[RPBE//rev-vdW-DF2] IrCl3 adsorbed on Si-terminated IrSi(011) (axes b < a < c) precovered with 19.1 Ir per nm², 1.57 nm² cell (remark: the same calculation in rev-vdW-DF2 missed its lab check on clean surfaces; the surface itself rearranges; an adsorbed state may be short-lived; it may split as it lands): E_ads (negative if bound) = -4.60 eV
[r2SCAN ΔSCF on r2SCAN+rVV10 geometries] hydroxylated monoclinic ZrO2(-111) surface (4.5 bridging OH/nm²), Si atom (in ClH2Si; bonded to 2 H and Cl, and to 2 O of the surface) of the adsorbed product of the step O-H* + SiH2Cl2 → O-SiH2Cl* + HCl, adsorbed at an areal density of 0.75/nm² (remark: its lab check passed, but had no case like this; the product may have lower forms): Si 2p3/2 binding energy (referenced to the vacuum level of the adsorbate-free surface, calibrated to one measured line) = 106.15 eV
[r2SCAN+rVV10] pair of substitutional C atoms on adjacent top and bottom Se sites in freestanding monolayer 2H-WSe2 (remark: not checked against measurements): formation energy when neutral (from graphite and solid Se) = 6.00 eV
[r2SCAN] additional vanadium atom in the amorphous Ti35Al15N50 matrix, seeded in the largest open-volume sites and relaxed, site-averaged (remark: not checked against measurements; a learned potential made the glass): heat of solution relative to bulk V = 0.31 eV
[HISS] H interstitial near the o-Hf0.5Zr0.5O2(100)/a-SiO2 interface, 6.2 Å into the orthorhombic Hf0.5Zr0.5O2 from interface 2, bonded to 1 O at charge +1, bonded to 1 Hf + 1 Zr at charge -1, Fermi level at the VBM of orthorhombic Hf0.5Zr0.5O2, against H2 molecules (remark: one site in one model; not checked against measurements): defect formation energy E_f for q = -1 = 5.73 eV
[HSE06 on r2SCAN+rVV10 geometries] P21/c HfO2 with 3.12% of the cations replaced by Ca and 6.25% by Nb, no applied stress, one SQS realization with cell contents Hf29Nb2CaO64 (remark: not checked against measurements): HOMO offset relative to the polar orthorhombic Pca2_1 phase, with levels aligned at the anions = 0.00 eV, conduction band edge relative to that of the polar Pca21 phase, with levels aligned at the anions = -0.03 eV
[RPBE//rev-vdW-DF2] reaction 3 WOF4(g) + 3/2 CH3CH2I(g) → W(s) + 2 WF6(g) + 3 CO(g) + 3 H2(g) + 3/2 HI(g) (remark: this method missed its lab check, putting depositions too far uphill): ΔE_el for the reaction = 7.23 eV, ΔG at 200 °C with each gas at 1 bar = 3.39 eV, ΔG at 300 °C with each gas at 1 bar = 2.76 eV, ΔG at 400 °C with each gas at 1 bar = 2.13 eV
[r2SCAN] a-InGaZnO (In:Ga:Zn = 1:2:1), O atom (bonded to 1 In and 2 Ga; 2.31 Å from the defect) at an O vacancy holding one H (charge -1; as H on metal; the missing O was bonded to 1 In and 2 Ga; nearest metals Ga at 1.9 Å, In at 2.0 Å, Ga at 2.5 Å, Zn at 2.7 Å and In at 3.1 Å) (remark: such values missed their lab check; a learned potential made the glass; metals trap two of the electrons, and in HSE06 such forms are almost never as stable as charge +1; includes a lasting rearrangement of the glass): ¹⁷O quadrupole coupling C_Q (eQV_zz/h) = 6.21 MHz, quadrupolar asymmetry parameter η_Q = 0.28